According to PBE, a neutral Ga vacancy (VGa) (site 2 of 2) in rhombohedral InGa2AlO6 [R3] (40-atom cell, μi = μi(pure element)) has a formation enthalpy of 8.22 eV.
According to r²SCAN, a neutral O interstitial in cubic SrHfO3 [Pm-3m] (40-atom cell, from the pure elements) (remark: doubtful: it includes the strain energy of another functional's geometry) has a formation enthalpy of 2.09 eV.
According to PBEsol, a neutral C vacancy (VC) in tetragonal CSi7 [P-4m2] (32-atom simulation cell, C-rich chemical potentials) has a formation enthalpy of 0.44 eV.
According to PBE+D3(BJ), a neutral Sn vacancy (VSn) (site 2 of 2) in monoclinic Sn3GeO8 [C2/m] (36-atom cell, μi = μi(pure element)) (remark: doubtful: it includes the strain energy of another functional's geometry) has a formation enthalpy of 12.09 eV.
According to PBEsol, the neutral La self-interstitial (La_{i}) in tetragonal LaOF (24-atom cell, μi = μi(pure element)) has a formation enthalpy of 4.57 eV.
At the PBE level, a neutral Pd-on-Te antisite defect (PdTe) in monoclinic Pd2TeSe3 [P21] (24-atom cell, μi = μi(pure element)) shows a formation enthalpy of 1.50 eV.
According to PBE, a neutral Ga-on-Al antisite defect (GaAl) (site 3 of 5) in monoclinic GaAl5N6 [Cm] (36-atom cell, μi = μi(pure element)) has a formation enthalpy of 1.89 eV.
At the WC level, a neutral Na-on-Cr antisite defect (NaCr) in tetragonal NaCrN2 [I-42d] (32-atom cell, μi = μi(pure element)) (remark: doubtful: it includes the strain energy of another functional's geometry) shows a formation enthalpy of 1.93 eV.
According to LDA, a neutral Zn vacancy (VZn) in rhombohedral ZnCdTi2O6 [R3] (40-atom cell, μi = μi(pure element)) (remark: doubtful: it includes the strain energy of another functional's geometry) has a formation enthalpy of 6.38 eV.
According to rSCAN, a neutral Zr interstitial in ZrO2 [P42/nmc] (24-atom cell, Zr-rich) (remark: doubtful: it includes the strain energy of another functional's geometry) has a formation enthalpy of 3.26 eV.
At the LDA level, a neutral Ti-on-Nb antisite in TiNbO4 [P-421m] (24-atom cell, from the pure elements) (remark: doubtful) shows a formation enthalpy of -1.50 eV.
At the PW91 level, the neutral H interstitial (H_{i}) in trigonal CdSnMoO6 [P312] (27-atom cell, μi = μi(pure element)) (remark: doubtful: it includes the strain energy of another functional's geometry) shows a formation enthalpy of -0.99 eV.